Q: What does r2SCAN give for a Sc_Cu center in cubic Cu (copper) [Fm3̄m]?
A: The partial charge on scandium from Bader analysis is 1.52 e, the magnetic moment on the Sc atom is 0 μ_B and the nearest Sc–Cu separation is 2.61 Å.

Task: estimate the r2SCAN result for Sc solute atom at an Os lattice site near the I2 SF on (0001) of hexagonal Os (osmium) [P6₃/mmc].
Answer: scandium Bader net charge at the nearest site to the fault plane 1.56 e, nearest-neighbor distance of Sc on the site nearest the fault plane 2.775 Å, Bader charge on Sc in the bulk-like region far from the fault 1.53 e, shortest interatomic distance to Sc at a site far from the fault 2.728 Å and V_rel (far from the fault) 4.0 Å3

Task: estimate the r2SCAN result for a Sc_Zr center in orthorhombic ZrSi₂ (zirconium disilicide) [Cmcm].
Answer: partial charge on scandium from Bader analysis 1.46 e, magnetic moment on the Sc atom 0 μ_B, relaxation volume ΔV_rel -0.2 Å3 and nearest Sc–Si separation 2.71 Å

Q: What does r2SCAN give for Cl on O's site next to Sc on Zr's site in monoclinic ZrO2 [P21/c] (charge 0, on the O site with 3 Zr at 2.05 to 2.16 Å, atom: Sc with 6 O at 2.03 to 2.56 Å and 1 Cl at 2.39 Å, part of the defect)?
A: The ground-state q_Bader(Sc) is 2.06 e.